Simulation summary

α-cristobalite SiO2(101) with a single-silanol density of 4.9 nm⁻², band of the Si-O stretch of OH bonded to Si (mixed with the bend of OH bonded to Si; motion of the slab's own bonds; the lower in wavenumber of 2 such; 3 modes per cell) at the reacting site after the step O-MoOCl3* + H → O-MoOCl2* + HCl (earlier: MoOCl4 binds at O-H and loses Cl as HCl), cell area 1.6 nm² by rev-vdW-DF2 (remark: such values missed their lab check in r2SCAN+rVV10; the product may have lower forms) -> intensity-weighted ⟨ν̃_harm⟩ 873 cm^-1